DFT results

PbAs2S4 (R-3m) by DFT (LDA) -> hole conductivity effective mass (directional harmonic mean) 0.657 mₑ